Simulation summary

When MoO2Cl2 adsorbed on a full inhibitor layer of acetylacetone (enol) (bound by Hacac → C5H7O2* + H*; 0.7 per nm²) on a-SiO₂ with a surface OH coverage of 4.1 per nm² (1.45 nm² cell) is calculated with transition-state theory on r²SCAN+rVV10 (remark: not checked against measurements; one patch of a glass that a learned potential made; the slab has a lower form; with estimated vibrations), the Arrhenius activation energy of molecular desorption (400 °C) is 0.78 eV, the log10 of the prefactor of molecular desorption in s⁻¹ (400 °C) is 16.4, the log10 of the rate constant of molecular desorption in s⁻¹ (250 °C) is 8.9, the log10 of the rate constant of molecular desorption in s⁻¹ (400 °C) is 10.6 and the log10 of the rate constant of molecular desorption in s⁻¹ (550 °C) is 11.6.